First-principles data

Task: estimate the r2SCAN meta-GGA result for rutile-type iridium dioxide (substrate: TiO2(001)).
Answer: strain at the best simple match to rutile TiO2(001) 2.4 %, strain at the best match to rutile TiO2(001) that keeps its symmetry 2.4 % and strain at the best simple match to rutile TiO2(001) that keeps its symmetry 2.4 %